ScAsTe [Pnma] / vdW-DF-cx / volume 21.8 Å³/atom